DFT results

crystal & space group & theory & energy of mixing from Pd2Cd and Pd2Ga in the C2/m structure [meV/atom] \\
\hline
Pd$_{4}$CdGa & P1, no. 1 & PET-OMat-S (machine-learned potential) & 3.438 \\